DFT results

We ran r2SCAN on TaNb2N in C2/m and found that its lowest optical-branch frequency at the BZ center (negative for an imaginary mode) is 130.2 cm^-1.
When Ti4Ta4SiGe3 in Amm2 is calculated with MACE-MPA-0 (machine-learned potential), the lowest optical-branch frequency at the BZ center (negative for an imaginary mode) is -51.21 cm^-1.
When Y$_{2}$SiMoO$_{8}$ in I$\bar{4}$, no. 82 is calculated with PBEsol, the lowest optical-branch frequency at the BZ center (negative for an imaginary mode) is 85.67 cm^-1, the ε$_{∞}$ (isotropic average) is 4.759, the polarization-averaged long-wavelength refractive index is 2.182 and the Δn (n$_{e}$ − n$_{o}$) is -0.096.
We ran r2SCAN on Ti$_{3}$Mo$_{2}$ in R$\bar{3}$m, no. 166 and found that its lowest optical-branch frequency at the BZ center (negative for an imaginary mode) is 148.8 cm^-1.
We ran r2SCAN on InGa$_{2}$BN$_{4}$ in R3m, no. 160 and found that its lowest optical-branch frequency at the BZ center (negative for an imaginary mode) is 41.66 cm^-1.
When WSTe in P$\bar{6}$m2, no. 187 is calculated with HSE06+D3(BJ), the lowest optical-branch frequency at the BZ center (negative for an imaginary mode) is 35.24 cm^-1.
When In$_{6}$NP$_{2}$As$_{3}$ in P3m1, no. 156 (ε$_{biax}$ = +1% in the (0001) plane) is calculated with PBEsol, the lowest optical-branch frequency at the BZ center (negative for an imaginary mode) is 27.97 cm^-1.
When Pt$_{3}$Zn$_{2}$Al in Cmmm, no. 65 is calculated with r2SCAN, the lowest optical-branch frequency at the BZ center (negative for an imaginary mode) is -45.53 cm^-1.
When ordered LiNbSe$_{1.5}$Te$_{0.5}$ in P3m1, no. 156 is calculated with MACE-MPA-0 (machine-learned potential), the lowest optical-branch frequency at the BZ center (negative for an imaginary mode) is 42.81 cm^-1.
We ran PBEsol on RbK2LaBr6 in R3 (-1% biaxial strain in the (0001) plane) and found that its lowest optical-branch frequency at the BZ center (negative for an imaginary mode) is 32.68 cm^-1, its ε$_{∞}$ (isotropic average) is 2.735, its polarization-averaged long-wavelength refractive index is 1.654 and its Δn (n$_{e}$ − n$_{o}$) is 0.001.
Experimentally, HgTe (F-43m) has a thermal conductivity of 2 W/(m K) (298 K, undoped). Experimentally, unstrained HgTe (sphalerite, F-43m) has a thermal conductivity of 2 W/(m K) (300 K). We ran PET-MAD-S 1.6+D3(BJ) (machine-learned potential) on HgTe in F$\bar{4}$3m, no. 216 (ε$_{biax}$ = +1.2% in the (001) plane) and found that its lowest optical-branch frequency at the BZ center (negative for an imaginary mode) is 102.4 cm^-1, its lattice thermal conductivity at 300 K, averaged over x, y and z is 1.442 W m-1 K-1, its κ$_{lat}$ ⊥ c at 300 K is 1.481 W m-1 K-1, its lattice thermal conductivity in the c direction at 300 K is 1.366 W m-1 K-1 and its mean κ$_{lat}$ of the monoisotopic crystal at T = 300 K is 1.447 W m-1 K-1.
When HfSnS$_{4}$ in I$\bar{4}$, no. 82 is calculated with PET-OMat-S (machine-learned potential), the lowest optical-branch frequency at the BZ center (negative for an imaginary mode) is 64.14 cm^-1, the lattice thermal conductivity at 300 K, averaged over x, y and z is 1.479 W m-1 K-1, the κ$_{lat}$ ⊥ c at 300 K is 1.359 W m-1 K-1, the lattice thermal conductivity in the c direction at 300 K is 1.718 W m-1 K-1 and the mean κ$_{lat}$ of the monoisotopic crystal at T = 300 K is 1.483 W m-1 K-1.